Calculated properties

[GGA-PBE] Bi2Ga2AlN5 (I-4m2): enthalpy of formation = 0.13 eV atom⁻¹
[r²SCAN] TiTaRuPt (Pmmm) (remark: doubtful: it includes the strain energy of another functional's geometry): enthalpy of formation = -0.61 eV atom⁻¹
[GGA-PBE] DyY2CoGe2 (Pnma): enthalpy of formation = -0.74 eV atom⁻¹
[SevenNet-0 (machine-learned potential)] NiSe (P4/nmm) (remark: doubtful: it includes the strain energy of another functional's geometry): enthalpy of formation = -0.23 eV atom⁻¹ [expt.: NiSe (phase not stated): formation enthalpy = -74.9 kJ/mol (298 K)]
[LDA] Hg2ZnS2Se (I-4m2): enthalpy of formation = -0.44 eV atom⁻¹
[GGA-PBE] ordered Sn0.75Si0.25Se2 (Immm): enthalpy of formation = -0.11 eV atom⁻¹
[LDA] WReS3Se (P3m1) (remark: doubtful: it includes the strain energy of another functional's geometry): enthalpy of formation = -0.73 eV atom⁻¹
[MACE-MPA-0 (machine-learned potential)] Ba2RuTaO6 (P4/mmm): enthalpy of formation = -2.55 eV atom⁻¹
[SCAN] Ni3Ag3Sn2 (Pm) (remark: doubtful: it includes the strain energy of another functional's geometry): enthalpy of formation = 0.09 eV atom⁻¹
[LAK] RePdAs (P31m) (remark: doubtful: it includes the strain energy of another functional's geometry): enthalpy of formation = 0.43 eV atom⁻¹
[GGA-PBE] ZrTiMoSi6 (P2): enthalpy of formation = -0.49 eV atom⁻¹
[GGA-PBE] MnHgPb (P-43m): enthalpy of formation = 0.38 eV atom⁻¹
[rev-vdW-DF2] HgSnS2 (P-6m2): enthalpy of formation = -0.15 eV atom⁻¹
[PW91] HgPbSb2Te5 (P3m1) (remark: doubtful: it includes the strain energy of another functional's geometry): enthalpy of formation = -0.15 eV atom⁻¹
[GGA-PBE] scheelite-type YVO4 (I41/a) (remark: doubtful: it includes the strain energy of another functional's geometry): enthalpy of formation = -2.96 eV atom⁻¹
[GGA-PBE] Li2FeRh2C2 (Pbam): enthalpy of formation = 0.07 eV atom⁻¹
[PET-OMAD-S (machine-learned potential)] In7P5As2 (R3m): enthalpy of formation = -0.20 eV atom⁻¹
[MACE-MPA-0+D3(BJ) (machine-learned potential)] InGaSeTe (R3m): enthalpy of formation = -0.42 eV atom⁻¹
[PET-OMat-S (machine-learned potential)] FeGa2S4 (iron thiogallate) (P-42m) (remark: not the ground state): enthalpy of formation = -0.55 eV atom⁻¹
[SCAN] Ge2C3 (R3m) (remark: doubtful: it includes the strain energy of another functional's geometry): enthalpy of formation = 0.81 eV atom⁻¹
[r²SCAN] RbBiRu2O6 (P4/mmm): enthalpy of formation = -1.23 eV atom⁻¹
[PET-MAD-S 1.6+D3(BJ) (machine-learned potential)] Zr3Si3N8 (R-3m): enthalpy of formation = -1.21 eV atom⁻¹
[PET-MAD-S 1.6 (machine-learned potential)] TlGa3AlP5 (R3m): enthalpy of formation = -0.40 eV atom⁻¹
[PET-MAD-S 1.6+D3(BJ) (machine-learned potential)] Al4Te2SeS (P31m): enthalpy of formation = -0.63 eV atom⁻¹